First-principles data

hybrid DFT (HSE06) predicts that an O vacancy near the interface of the (001) face of monoclinic HfO2 on amorphous SiO2 (interface 1, depth 4.8 Å into a-SiO2, 2 silicon neighbors) (remark: one site in one model; this method missed its lab check) has a (+2/0) charge transition level above the VBM of monoclinic HfO2 of 1.49 eV, an E_CBM(monoclinic HfO2) − ε(+2/0) of 4.19 eV, a (+2/0) charge transition level above the VBM of amorphous SiO2 of 2.04 eV and a (+2/0) charge transition level below the CBM of amorphous SiO2 of 5.43 eV.